Task: estimate the vdW-DF3-opt2 result for trigonal CsCu₃Se₂ [#164].
Answer: V/N 28.2 Å³ per atom

Task: estimate the HSE12s result for tetragonal TiIrCo₂ [#123].
Answer: calculated bandgap energy 0.00 eV

Task: estimate the PBEsol result for hexagonal BiCuO₂ [#194] (remark: doubtful: the gap is so narrow that the bands may be inverted).
Answer: directional harmonic mean hole mass ⟨1/mh*⟩⁻¹ 1.550 m_e

Task: estimate the PET-OMat-S (machine-learned potential) result for hexagonal V₄GaSiC₂ [#187].
Answer: softest optical mode frequency at q = 0 (negative if unstable) 114.5 1/cm

Task: estimate the HSE06 result for MgZnTe2 [I-42d] (+1% biaxial strain in the (110) plane).
Answer: calculated bandgap energy 2.58 eV

Task: estimate the r2SCAN result for Ca2PdNiZn [Imm2] (+1.5% biaxial strain in the (001) plane).
Answer: maximum first-shell bond length around palladium 3.050 Å and strain perpendicular to the (001) plane -1.310 %

Q: What does rev-vdW-DF2 give for CoNi2AgAl4 [P4/mmm]?
A: The V/N is 12.9 Å³ per atom.

Q: What does HSEsol give for TiWS2Te2 [P-6m2] (-1% uniaxial strain along [11-20])?
A: The calculated bandgap energy is 0.00 eV.

Q: What does SevenNet-0 (machine-learned potential) give for tetragonal BeHgGeS₄ [#82]?
A: The V/N is 21.6 Å³ per atom.

Task: estimate the HSE06 result for trigonal ordered MgS₀.₅Te₀.₅ [#156].
Answer: calculated direct gap Eg,dir 2.377 eV

Task: estimate the HSE06 result for tetragonal MgCoGa [#107].
Answer: net magnetic moment μ 0.51 Bohr magnetons per atom

Q: What does PBEsol+D3(BJ) give for SrAl2P2 [R-3m]?
A: The E_f is -0.73 eV per atom.

Q: What does r2SCAN give for cubic Ba (barium metal) [#229] (-3% biaxial strain in the (001) plane)?
A: The in-plane ρλ product is 25.15 10⁻¹⁶ Ω m², the ρλ along the c-axis is 22.54 10⁻¹⁶ Ω m², the strain-induced change in total energy is 4.963 meV atom⁻¹ and the average of the two in-plane principal stresses (tension taken as positive) is -0.378 GPa.

Q: What does HSE06 give for orthorhombic BAl₃P₃Sb [#38]?
A: The calculated bandgap energy is 1.37 eV.

Q: What does PBEsol give for tetragonal Y₃Ru₂Au [#123] (-1.5% uniaxial strain along [100])?
A: The softest optical mode frequency at q = 0 (negative if unstable) is 57.72 1/cm.

Task: estimate the MACE-MPA-0 (machine-learned potential) result for monoclinic AuInSTe [#9].
Answer: E_f -0.30 eV per atom